Simulation summary

According to r2SCAN+rVV10, C12H8F6O3 in P-1 has an electrons per atom (filled shells, F 2p) of 5.2 and a band centre from the valence band top (filled shells, F 2p) of -6.35 eV.